DFT results

NbV₃O₈ in P2/m, monoclinic | HSE06 | ΔHf: -2.67 eV/atom
Mg₄NiO₄(OH)₂ in P-3m1, trigonal | harmonic phonons (r²SCAN+U+rVV10, with PBEsol+U's Born charges) | lowest q = 0 optical phonon wavenumber at the r2SCAN+U level (negative for an unstable mode): 80 1/cm | r2SCAN+U maximum zone-center phonon frequency without the nonanalytic correction: 3882 1/cm | lowest vibrational frequency among modes that double the unit cell (r2SCAN with Hubbard U, negative for an unstable mode): -164 1/cm | lowest phonon frequency ω_min in r2SCAN+U (negative if imaginary, otherwise set to 0): -164 1/cm | maximum phonon frequency ω_max calculated with r²SCAN+U: 3889 1/cm
Fe₃Al₂Ge(11-20) surface in P6₃/mmc, hexagonal | r²SCAN+rVV10 | work function Φ: 3.94 eV
rucklidgeite (PbBi₂Te₄), (0001) surface plane | r²SCAN+rVV10 | specific surface energy: 0.15 J m-2
FeWN₂(0001) surface in P6₃/mmc, hexagonal | r2SCAN (remark: on (0001), with the saddle 0.53 eV below the gas) | r2SCAN E_act for surface dissociation of H₂ (gas-phase initial state): 0 eV
YAuTe2 in P3m1 | r²SCAN+rVV10 | ρ_calc: 7.40 g/cc | formation energy with respect to competing phases: 120 meV per atom | cohesive energy (E_coh): 4.24 eV/atom
Y₃SbTe₂ in P-3m1, trigonal | r²SCAN+rVV10 | B0: 67 GPa
Pd₁₆B₃(10-1) surface in C2/c, monoclinic | r2SCAN | work function Φ: 4.41 eV
Nd₂TeS₂ in P-3m1, trigonal, start: r²SCAN | G0W0@r²SCAN (remark: 4f levels left out) | lowest direct Eg^QP (G0W0 from r2SCAN): 3.34 eV | smallest vertical gap minus band gap by single-shot GW on r2SCAN orbitals: 0.43 eV
perovskite KMgF3 in Pm-3m | HSE06 | calculated min. direct gap: 10.02 eV
Sc₄Sb₃Se(010) surface in Cmmm, orthorhombic | r2SCAN (remark: on the Sc2SbSe side of (010), next to Sc) | r2SCAN E_act for surface dissociation of H₂ (gas-phase initial state): 1.045 eV | Ea(H₂* dissociation, r2SCAN): 1.22 eV | r²SCAN transition state energy for dissociative chemisorption of H₂: 1.04 eV | final-state energy for H₂ dissociation onto adjacent sites (r2SCAN): 0.67 eV
Sc₄BiS₂ in P6₃/mmc, hexagonal | r²SCAN+rVV10 | shear modulus μ: 43 GPa | modulus of elasticity: 111 GPa
(NH3OH)2C4O4N10·H2O in P21 | r²SCAN+rVV10 | ΔHf: -0.11 eV/atom
CrNbTe₅ in P2₁/m, monoclinic | r²SCAN+rVV10 | maximum on-site magnetic moment: 3.09 μ_B | μ_0M_s: 0.00 T | magnitude of the spin polarization at the Fermi level: 0.00 % | E(lowest non-FM order) − E(FM): -4 meV per magnetic atom
Cu2HfSn in P63/mmc | r2SCAN | ρ_calc: 10.67 g/cc | formation energy with respect to competing phases: -4 meV per atom | cohesive energy (E_coh): 4.58 eV/atom | DOS at EF: 0.20 per eV per atom
Er₂Al(102) surface in Pnma, orthorhombic | r2SCAN | specific surface energy: 1.35 J m-2